Ga<sub>2</sub>Zr (space group #65), r2SCAN structure, axes a < c < b / LAK / areal ballistic conductance for transport normal to the (001) plane 0.316 ×10¹⁵ S/m² / areal ballistic conductance for transport normal to the (100) plane 0.466 ×10¹⁵ S/m² / areal ballistic conductance for transport normal to the (010) plane 0.415 ×10¹⁵ S/m² / areal ballistic conductance for transport normal to the (110) plane 0.467 ×10¹⁵ S/m² / areal ballistic conductance for transport normal to the (101) plane 0.422 ×10¹⁵ S/m² / areal ballistic conductance for transport normal to the (011) plane 0.329 ×10¹⁵ S/m²
Ge<sub>2</sub>SrZn<sub>2</sub> (space group #139), r2SCAN structure / LAK / areal ballistic conductance for transport normal to the (001) plane 0.189 ×10¹⁵ S/m² / areal ballistic conductance for transport normal to the (100) plane 0.248 ×10¹⁵ S/m² / areal ballistic conductance for transport normal to the (110) plane 0.242 ×10¹⁵ S/m² / areal ballistic conductance for transport normal to the (101) plane 0.244 ×10¹⁵ S/m² / areal ballistic conductance for transport normal to the (111) plane 0.240 ×10¹⁵ S/m²
primitive tetragonal B<sub>4</sub>LuRh<sub>4</sub>, r2SCAN structure / LAK / areal ballistic conductance for transport normal to the (001) plane 0.478 ×10¹⁵ S/m² / areal ballistic conductance for transport normal to the (100) plane 0.535 ×10¹⁵ S/m² / areal ballistic conductance for transport normal to the (110) plane 0.518 ×10¹⁵ S/m² / areal ballistic conductance for transport normal to the (101) plane 0.561 ×10¹⁵ S/m² / areal ballistic conductance for transport normal to the (111) plane 0.550 ×10¹⁵ S/m²
Heusler AlHfNi<sub>2</sub> (space group #225) / r²SCAN (remark: not checked against measurements) / areal ballistic conductance for transport normal to the (001) plane 0.693 ×10¹⁵ S/m² / areal ballistic conductance for transport normal to the (110) plane 0.792 ×10¹⁵ S/m² / areal ballistic conductance for transport normal to the (111) plane 0.856 ×10¹⁵ S/m² / orientation-averaged ballistic conductance per unit area 0.793 ×10¹⁵ S/m²
Al<sub>4</sub>CoLa (space group #51), r2SCAN structure, axes b < c < a / PBEsol / areal ballistic conductance for transport normal to the (111) plane 0.127 ×10¹⁵ S/m²
BRe<sub>3</sub> (space group #63) / r²SCAN (remark: not checked against measurements; the lattice has imaginary phonons at 295 K in one or more functionals) / areal ballistic conductance for transport normal to the (001) plane 0.831 ×10¹⁵ S/m² / areal ballistic conductance for transport normal to the (100) plane 0.920 ×10¹⁵ S/m² / areal ballistic conductance for transport normal to the (010) plane 0.537 ×10¹⁵ S/m² / areal ballistic conductance for transport normal to the (110) plane 0.898 ×10¹⁵ S/m² / areal ballistic conductance for transport normal to the (101) plane 0.934 ×10¹⁵ S/m² / areal ballistic conductance for transport normal to the (011) plane 0.771 ×10¹⁵ S/m²
Ge<sub>2</sub>Ni (space group #64), r2SCAN structure, axes c < b < a / r²SCAN / areal ballistic conductance for transport normal to the (111) plane 0.665 ×10¹⁵ S/m²
hexagonal CW / RPBE (remark: not checked against measurements) / areal ballistic conductance for transport normal to the (0001) plane 0.231 ×10¹⁵ S/m² / areal ballistic conductance for transport normal to the (10-10) plane 0.277 ×10¹⁵ S/m² / areal ballistic conductance for transport normal to the (11-20) plane 0.277 ×10¹⁵ S/m² / areal ballistic conductance for transport normal to the (10-11) plane 0.281 ×10¹⁵ S/m² / orientation-averaged ballistic conductance per unit area 0.276 ×10¹⁵ S/m²
L21 Pd<sub>2</sub>SnY, r2SCAN structure / LAK (remark: the lattice has imaginary phonons at 295 K in one or more functionals) / areal ballistic conductance for transport normal to the (001) plane 0.497 ×10¹⁵ S/m² / areal ballistic conductance for transport normal to the (110) plane 0.522 ×10¹⁵ S/m² / areal ballistic conductance for transport normal to the (111) plane 0.536 ×10¹⁵ S/m²
Ge<sub>2</sub>Pt (space group #58), r2SCAN structure, axes c < a < b / HSE06 / areal ballistic conductance for transport normal to the (111) plane 0.427 ×10¹⁵ S/m²
Bi<sub>2</sub>Cu<sub>2</sub>O<sub>4</sub>Se<sub>2</sub>Y (space group #139), r2SCAN structure / r²SCAN / areal ballistic conductance for transport normal to the (001) plane 0.0248 ×10¹⁵ S/m² / areal ballistic conductance for transport normal to the (100) plane 0.203 ×10¹⁵ S/m² / areal ballistic conductance for transport normal to the (110) plane 0.191 ×10¹⁵ S/m² / areal ballistic conductance for transport normal to the (101) plane 0.201 ×10¹⁵ S/m² / areal ballistic conductance for transport normal to the (111) plane 0.190 ×10¹⁵ S/m²
In<sub>4</sub>Li<sub>5</sub> (space group #164), r2SCAN structure / r2SCAN + spin-orbit coupling / areal ballistic conductance for transport normal to the (0001) plane 0.307 ×10¹⁵ S/m² / areal ballistic conductance for transport normal to the (10-10) plane 0.307 ×10¹⁵ S/m² / areal ballistic conductance for transport normal to the (11-20) plane 0.309 ×10¹⁵ S/m² / areal ballistic conductance for transport normal to the (10-11) plane 0.299 ×10¹⁵ S/m²
V (space group #229), r2SCAN structure / r²SCAN / areal ballistic conductance for transport normal to the (001) plane 2.19 ×10¹⁵ S/m² / areal ballistic conductance for transport normal to the (110) plane 2.10 ×10¹⁵ S/m² / areal ballistic conductance for transport normal to the (111) plane 2.10 ×10¹⁵ S/m²
LaCuPb (space group P63/mmc), r2SCAN structure / PBEsol / areal ballistic conductance for transport normal to the (0001) plane 0.105 ×10¹⁵ S/m² / areal ballistic conductance for transport normal to the (10-10) plane 0.164 ×10¹⁵ S/m² / areal ballistic conductance for transport normal to the (11-20) plane 0.169 ×10¹⁵ S/m² / areal ballistic conductance for transport normal to the (10-11) plane 0.162 ×10¹⁵ S/m²
LiPdIn2 (space group Fm-3m) / r²SCAN (remark: not checked against measurements) / areal ballistic conductance for transport normal to the (001) plane 0.604 ×10¹⁵ S/m² / areal ballistic conductance for transport normal to the (110) plane 0.614 ×10¹⁵ S/m² / areal ballistic conductance for transport normal to the (111) plane 0.640 ×10¹⁵ S/m² / orientation-averaged ballistic conductance per unit area 0.620 ×10¹⁵ S/m²
LiAg2Ge (space group Fm-3m), r2SCAN structure / r²SCAN / areal ballistic conductance for transport normal to the (001) plane 0.638 ×10¹⁵ S/m² / areal ballistic conductance for transport normal to the (110) plane 0.633 ×10¹⁵ S/m² / areal ballistic conductance for transport normal to the (111) plane 0.639 ×10¹⁵ S/m²